When the (100) surface of CaB2O(OH)6·2H2O (P-1) (ending in half a plane of H over O, H, half a plane of H and H) is calculated with r2SCAN+rVV10, the filled surface states above valence top is 0.11 eV, the empty surface states below conduction bottom is 0.29 eV and the tensile surface stress averaged over directions is 0.0 N/m.
When the (001) facet of orthorhombic Li3Sr2NbN4 (Pnnm) (top layer 2 Li (out of Li2SrN2), then SrN2 (out of Li2SrN2) and Li2Sr2Nb2N4) is calculated with r2SCAN, the filled surface states above valence top is 0.38 eV, the empty surface states below conduction bottom is 1.72 eV and the tensile surface stress averaged over directions is 0.4 N/m.
When the (100) facet of tetragonal Sr3Sn2O7 (I4/mmm) (top layer Sr3Sn2O7, then Sr3Sn2O7) is calculated with r2SCAN, the filled surface states above valence top is 0.34 eV, the empty surface states below conduction bottom is 0.79 eV and the tensile surface stress averaged over directions is 1.5 N/m.
We ran r2SCAN on the (10-1) facet of double perovskite Ca2MgWO6 (top layer O, then O) and found that its filled surface states above valence top is 0.58 eV and its tensile surface stress averaged over directions is 0.1 N/m.
We ran r2SCAN on the (100) facet of orthorhombic K2SnCl4·H2O (Pnma) (top layer 2 Cl, then H, Sn, HO and 2 K) and found that its filled surface states above valence top is 0.15 eV and its tensile surface stress averaged over directions is 0.2 N/m.
We ran r2SCAN on the (011) facet of monoclinic MgSeO3·2H2O (P21/c) (top layer OH (out of O2H), then 2 H, O (out of O2H) and O) and found that its filled surface states above valence top is 0.20 eV and its tensile surface stress averaged over directions is 0.0 N/m.
When the (021) surface of Mg3Fe4V6O24 (P-1) (ending in half a plane of O over O, O, O, O, half a plane of O and O) is calculated with r2SCAN+U, the filled surface states above valence top is 0.37 eV and the tensile surface stress averaged over directions is 1.3 N/m.
When the (110) surface of NiTa2O6 (P42/mnm) (ending in 2 O over O) is calculated with r2SCAN+U, the filled surface states above valence top is 0.67 eV, the empty surface states below conduction bottom is 0.30 eV and the tensile surface stress averaged over directions is 0.6 N/m.
When the (10-1) surface of Gd(NO3)(OH)2 (P21) (ending in 2 O over H) is calculated with r2SCAN+rVV10, the filled surface states above valence top is 0.12 eV and the tensile surface stress averaged over directions is 0.8 N/m.
When the (001) facet of double perovskite Sr2MgWO6 (I4/m) (top layer a half-occupied layer of Sr2O2, then MgWO4) is calculated with r2SCAN, the filled surface states above valence top is 0.17 eV, the empty surface states below conduction bottom is 0.17 eV and the tensile surface stress averaged over directions is 1.2 N/m.
We ran r2SCAN on the (10-12) facet of NiAs-type BaO (top layer Ba, then 2 O) and found that its filled surface states above valence top is 0.12 eV and its tensile surface stress averaged over directions is 0.4 N/m.
We ran r2SCAN+rVV10 on the (110) facet of cubic Cs3SbO3 (P213) (top layer O, then CsO2) and found that its filled surface states above valence top is 0.42 eV, its empty surface states below conduction bottom is 0.31 eV and its tensile surface stress averaged over directions is 0.2 N/m.
When the (001) facet of orthorhombic C12H12HoNaO12 (C2221) (top layer O, then O and O) is calculated with r2SCAN+rVV10 (remark: 4f levels left out), the filled surface states above valence top is 0.11 eV and the tensile surface stress averaged over directions is -0.1 N/m.
When the (100) surface of monoclinic SiP2O7 (P21/c) (ending in 2 O over O and O) is calculated with r2SCAN, the filled surface states above valence top is 0.79 eV, the empty surface states below conduction bottom is 0.65 eV and the tensile surface stress averaged over directions is 0.8 N/m.
We ran r2SCAN+U on the (021) facet of orthorhombic MnSc2TeO8 (Cmmm) (top layer a half-occupied layer of O, then a half-occupied layer of TeO2, a half-occupied layer of O and Sc) and found that its filled surface states above valence top is 0.10 eV and its tensile surface stress averaged over directions is 0.7 N/m.
When the (131) surface of Na3Mn2SbO6 (C2/m) (ending in O over Na3Mn2SbO4) is calculated with r2SCAN+U, the filled surface states above valence top is 0.21 eV, the empty surface states below conduction bottom is 0.33 eV and the tensile surface stress averaged over directions is 1.8 N/m.